[HSE06] cassiterite (SnO2), N at the O position next to N at the O position, charge +1, spin 1/2, about C1 symmetry, nucleus: Sn with 5 O at 2.05 to 2.10 Å and 1 N at 2.17 Å, 2.95 Å from the atom with the most spin (remark: this charge is never the stable one; the isotropic part lacks core polarization): isotropic component of the tin-119 hyperfine tensor = -450 MHz, axial component b of the tin-119 hyperfine tensor (A∥ = A_iso + 2b) = -25.4 MHz